{"compound": "hexagonal close-packed Ti", "system": "biaxial ε∥ = +1.5%, (0001) plane", "lab value": "unstrained Ti (P63/mmc): density = 4.5 g/cm³ (298 K); unstrained Ti (hcp (A3), P63/mmc): a = 2.95, c = 4.7 Å", "method": "GGA-PBEsol", "unit-cell edge length a [Å]": 2.945, "unit-cell parameter c [Å]": 4.532, "density [g/cm3]": 4.671, "avg. NN distance rNN [Å]": 2.833, "smallest first-neighbour distance of titanium [Å]": 2.833, "maximum distance from Ti to its first-shell neighbors [Å]": 2.945}
{"compound": "Ti4CN3", "space_group": "Pm-3m", "method": "GGA-PBEsol", "aggregate compressional wave velocity VP [km/s]": 10.41, "isotropic aggregate VS [km/s]": 6.371, "θD from elastic constants [K]": 991.0}
{"compound": "CsZnPS4", "space_group": "I-4", "method": "GGA-PBEsol", "electron effective mass m* [m₀]": 1.38}
{"compound": "HfAlCN", "space_group": "P3m1", "method": "PET-OMAD-S (machine-learned potential)", "lowest optical-branch frequency at the BZ center (negative for an imaginary mode) [1/cm]": 68.46}
{"compound": "zinc blende AlAs", "system": "biaxial ε∥ = -0.75%, (001) plane", "lab value": "unstrained AlAs (zinc blende, F-43m): smallest direct gap = 3.03 eV (300 K)", "method": "GW (G₀W₀@PBE)", "calculated lowest direct band-gap energy E_dir [eV]": 3.027}
{"compound": "VTa3N4", "space_group": "P-6m2", "method": "PET-OMAD-S (machine-learned potential)", "compression modulus [GPa]": 315}
{"compound": "marcasite FeS2", "space_group": "Pnnm", "system": "+3% uniaxial strain along [001], other dimensions held", "method": "HSE", "calculated band-gap energy [eV]": 2.19}
{"compound": "beta1-NiZn", "space_group": "P4/mmm", "method": "WC", "mean density of states in a window of roughly ±0.2 eV centred on EF [states/eV per atom]": 0.294, "mean carrier speed at the Fermi energy [10⁵ m/s]": 7.786}